Simulation summary

## Nb3O (niobium oxide) (R-3c, #167), (10-10) surface
r2SCAN meta-GGA results
specific surface energy: 2.11 J/m²